formula  symmetry  case  theory  remark  ²⁹Si isotropic hf coupling (Axx + Ayy + Azz)/3 [MHz]  anisotropic part b of the silicon-29 hyperfine interaction (where A∥ = a + 2b) [MHz]
diamond cubic Si  Fd-3m  interstitial C next to interstitial F, charge 0, spin 1/2, about Cs symmetry, nucleus: Si with 1 F at 1.66 Å, 1 C at 1.79 Å and 2 Si at 2.31 Å, 1.79 Å from the atom with the most spin  PBEsol on HSE06 geometries  sensitive to the k-mesh; the isotropic part lacks core polarization  15.6  0.07
3C-SiC  F-43m  F on C's site, 3C polytype, charge +2, spin 1/2, about C3v symmetry, nucleus: Si with 3 C at 1.81 to 1.82 Å, with the most spin, mean of 3 alike  PBEsol on HSE06 geometries  probably depends on the cell's size; the isotropic part lacks core polarization  -19.3  -11.8
β-Si₃N₄  -  substitutional manganese impurity at the silicon site (Mn_Si), charge 0, spin 3/2, about Cs symmetry, nucleus: Si with 4 N at 1.69 to 1.74 Å, 2.97 Å from the atom with the most spin, mean of 2 alike  PBEsol on HSE06 geometries  the isotropic part lacks core polarization  -8.65  -0.73